Calculated properties

Within r²SCAN, Al$_3$RhSc$_3$Si$_2$ (P-62m) is found to have an elastic constant (C11) of 218 GPa, an elastic constant (C12) of 58.1 GPa, an elastic constant (C13) of 73.3 GPa, an elastic constant (C33) of 218 GPa and an elastic constant (C44) of 107 GPa.
Within r2SCAN + SOC, SrTlSeBr (R3m) is found to have a valence spin splitting of 27 meV, a valence spin splitting coefficient α of 0.32 eV Å, a conduction spin splitting of 0.00 meV and a conduction spin splitting coefficient α of 0.17 eV Å.
Within r²SCAN, Ti2Au3Zn3 (R3m) is found to have a reflectance (450 nm) of 43 %, a reflectance (550 nm) of 40 %, a reflectance (633 nm) of 43 % and a reflectance (650 nm) of 45 %.
Within r2SCAN shifted to the HSE06 gap, TlCs$_2$F$_5$ (C2/m) is found to have a refractive index at 589 nm (at 51° from c) of 1.57, a refractive index at 589 nm (along b) of 1.58 and a refractive index at 589 nm (at 21° from a) of 1.59.
Bi$_2$TbLi$_3$S$_6$ (C2/m) was studied in r²SCAN (remark: 4f levels left out), where its calculated least direct gap equals 2.60 eV.
Within r²SCAN, Pr2ZnGeO6 (R-3) is found to have an electron mass (in the ab plane) of 0.60 m_e and an electron mass (along c) of 0.41 m_e.
Within r²SCAN, SnPdNiZr (F-43m) is found to have a plasma frequency of 4.02 eV, a rms Fermi velocity of 4.82 ×10⁵ m/s and a resistivity times mean free path of 14.9 ×10⁻¹⁶ Ω m².
Mg$_3$Se$_2$S (Cc) was studied in r2SCAN+rVV10, where its shear modulus equals 18.2 GPa, its Young's modulus equals 49.2 GPa, its Poisson ratio equals 0.35, its density equals 2.93 g/cm³, its hydrostatic bulk modulus equals 54.0 GPa and its universal anisotropy index equals 1.4.
Within r2SCAN+rVV10, CsGdMnS3 (Cmcm) is found to have a formation energy of -1.8 eV per atom.
Y6Mg5Sn (Cmmm) was studied in r²SCAN, where its field gradient Vzz (Sn) equals 0.09 ×10²¹ V/m² and its field gradient's asymmetry (Sn) equals 0.38.
VTl$_2$F$_6$ (Immm) was studied in r2SCAN+U, where its energy above hull equals 15 meV/atom, its density equals 6.15 g/cm³ and its formation energy with spin-orbit coupling equals -2.577 eV/atom.
Within r2SCAN+rVV10, C$_7$H$_6$O$_4$S (P2$_1$/c) is found to have a nearest neighbours (H–O) of 1.02 Å, a nearest neighbours (C–H) of 1.08 Å, a nearest neighbours (C–O) of 1.21 Å, a nearest neighbours (C–C) of 1.38 Å and a nearest neighbours (C–S) of 1.71 Å.
Cs3V5O14 (P31m) was studied in r²SCAN, where its electron density of states mass equals 6.7 m_e, its effective density of conduction states at 300 K equals 4.4e+20 per cm³, its distance to the next conduction band equals 0.00 eV, its hole mass equals 3.6 m_e, its hole density of states mass equals 11 m_e and its effective density of valence states at 300 K equals 9.3e+20 per cm³.
YB2C2 (I4/mcm) was studied in r²SCAN, where its resistivity times mean free path along worst axis equals 14.6 ×10⁻¹⁶ Ω m².
Bi$_2$Ag$_2$S$_3$Cl$_2$ (P-1) was studied in r²SCAN, where its band centre from the valence band top (filled shells, S 3p) equals -2.69 eV, its electrons per atom (filled shells, Cl 3p) equals 5.6 and its band centre from the valence band top (filled shells, Cl 3p) equals -2.68 eV.
Within r²SCAN, MgPtTeO6 (P42nm) is found to have a mean Bader charge (Mg) of 1.77 e, a mean Bader charge (Pt) of 1.73 e, a mean Bader charge (Te) of 3.40 e and a mean Bader charge (O) of -1.15 e.
Within r²SCAN, ordered Cs$_{0.5}$Li$_{0.5}$NH$_2$ (P6$_2$22) is found to have an electron mass (in the ab plane) of 0.47 m_e and an electron mass (along c) of 0.52 m_e.
Within HSE, LiSrWF8 (I-4) is found to have a sizes of the largest moments within atomic spheres (W) of 0.50 μB.
Within r²SCAN, ordered Rb$_{0.5}$Na$_{0.5}$Tl$_2$ (P6/mmm) is found to have a states at the Fermi level of 0.47 per eV per atom.
AsI$_3$F$_6$ (P-1) was studied in r2SCAN+rVV10, where its electrons per atom (filled shells, F 2p) equals 5.5 and its band centre from the valence band top (filled shells, F 2p) equals -4.65 eV.
Within r²SCAN, RuMgLa$_2$Sr$_2$O$_8$ (P4/mmm) is found to have a mean Bader basin volume (Sr) of 15.8 Å³, a mean Bader basin volume (La) of 18.6 Å³, a mean Bader basin volume (Mg) of 4.0 Å³, a mean Bader basin volume (Ru) of 10.2 Å³ and a mean Bader basin volume (O) of 13.3 Å³.
Within r2SCAN+rVV10, the 121Sb Mössbauer spectrum of K3NpSb2Te6 (C2/m) is found to have an isomer shift against InSb (Sb) of -7.26 mm/s, a quadrupole coupling (Sb) of 0.95 mm/s, a field gradient Vzz (Sb) of -2.18 ×10²¹ V/m² and a field gradient's asymmetry (Sb) of 0.04.
Within r²SCAN, LiH$_2$C$_5$O$_4$ (P-1) is found to have an elastic constant (C24) of -10.3 GPa, an elastic constant (C25) of -6.0 GPa, an elastic constant (C26) of 1.6 GPa, an elastic constant (C34) of -16.7 GPa, an elastic constant (C35) of -14.1 GPa and an elastic constant (C36) of 6.6 GPa.
Within r²SCAN, VTi (Pm) is found to have a largest spin moment within a sphere of 2.01 μB.